DFT results

K2NbO6Sb [Pmm2, No. 25], neutral vacancy on the Sb sublattice (V_Sb), 40 atoms per supercell
functional: DFT-LDA
remark: doubtful
net spin magnetization integrated over the cell: 4.956 μB

Ag3PO4 (trisilver phosphate) [P-43n, No. 218], neutral H interstitial defect (H_i), 32 atoms per supercell
functional: revPBE+D3(BJ)
remark: doubtful: the moment doesn't fit the electron count, so bands are partly filled on this k-mesh
net spin magnetization integrated over the cell: 0.547 μB
highest spin moment of any atom: 0.084 μB

MgO6Zn5 [Cm, No. 8], Ag-on-Zn substitution (Ag_Zn) (site 5 of 5), 1 out of 15
functional: DFT (PBE)
net spin magnetization integrated over the cell: 1 μB
highest spin moment of any atom: 0.249 μB

molybdenite (moly disulfide) [P63/mmc, No. 194], neutral vacancy on the Mo sublattice (V_Mo), (0001)-oriented, in-plane biaxial strain of +2.4%, supercell size 24 atoms
functional: DFT-LDA
remark: doubtful: the moment doesn't fit the electron count, so bands are partly filled on this k-mesh
net spin magnetization integrated over the cell: 1.209 μB
highest spin moment of any atom: 0.185 μB

Ge3N4 (trigermanium tetranitride) [I-43d, No. 220], neutral vacancy on the N sublattice (V_N), 28 atoms per supercell
functional: PBE+D3(BJ)
net spin magnetization integrated over the cell: 0.927 μB
highest spin moment of any atom: 0.197 μB

fluorite ceric oxide, N-on-O substitution (N_O), x_N = 25%
functional: r2SCAN meta-GGA
net spin magnetization integrated over the cell: 1 μB
highest spin moment of any atom: 0.294 μB

GeSi2 [P3m1, No. 156], P-on-Si substitution (P_Si) (site 7 of 8), x_P = 12.5%
functional: r2SCAN meta-GGA
remark: doubtful
net spin magnetization integrated over the cell: 0.139 μB
highest spin moment of any atom: 0.021 μB

Ca2GeO4 (dicalcium germanate) [P21/c, No. 14], N-on-O substitution (N_O) (site 2 of 4), 1 out of 16
functional: DFT (PBE)
net spin magnetization integrated over the cell: 1 μB
highest spin moment of any atom: 0.725 μB

NaNO2 (sodium nitrite) [Imm2, No. 44], C-on-N substitution (C_N), 1 out of 8
functional: DFT (PBEsol)
net spin magnetization integrated over the cell: 1 μB
highest spin moment of any atom: 0.256 μB

CdMg5O6 [C2/m, No. 12], neutral vacancy on the Mg sublattice (V_Mg) (site 2 of 3), 36 atoms per supercell
functional: DFT (PBE)
net spin magnetization integrated over the cell: 2 μB
highest spin moment of any atom: 0.170 μB

CrGaO3 [R3c, No. 161], neutral Ga antisite on the Cr site (Ga_Cr), 40 atoms per supercell
functional: DFT (PBEsol)
net spin magnetization integrated over the cell: 21 μB
highest spin moment of any atom: 2.823 μB

AgAuF4 (silver tetrafluoroaurate) [I4/mcm, No. 140], neutral vacancy on the F sublattice (V_F), 24 atoms per supercell
functional: r2SCAN meta-GGA
net spin magnetization integrated over the cell: 1 μB
highest spin moment of any atom: 0.483 μB